According to r2SCAN meta-GGA, intermetallic Pt7Ag (Fm-3m, No. 225) has an elastic constant (C11) of 321 GPa, an elastic constant (C12) of 214 GPa and an elastic constant (C44) of 85.6 GPa.
At the r2SCAN+rVV10 level, GeP2S6 (R3, No. 146) shows an electron density of states mass of 0.45 m_e, an effective density of conduction states at 300 K of 7.6e+18 per cm³, a distance to the next conduction band of 2.43 eV, a hole mass of 1.9 m_e, a hole density of states mass of 7.5 m_e and an effective density of valence states at 300 K of 5.1e+20 per cm³.